Simulation summary

At the rev-vdW-DF2 level, the reaction CO2(a) → CO(a) + O(a) on PtSi(011), Si termination, b < a < c axis convention shows a O-C distance in the transition state (breaking bond) of 2.36 Å, a magnitude of the transition state's imaginary frequency (rigid slab) of 90 cm-1, a net Bader charge on the adsorbate in the transition state of -1.62 e and a zero-point correction to the forward barrier of -0.05 eV.